DFT results

* amorphous InGaZnO4 (a-InGaZnO4), Zn atom (bonded to 5 O; 3.42 Å from the defect) at interstitial H (charge -1; as H on metal; nearest metals In at 1.9 Å, In at 2.0 Å, Zn at 3.3 Å, Zn at 3.3 Å and Ga at 3.3 Å): HSE06 on r2SCAN geometries (remark: such values missed their lab check; a learned potential made the glass; usually not the lowest form at this charge) ⁶⁷Zn quadrupole coupling C_Q (eQV_zz/h) 20.4 MHz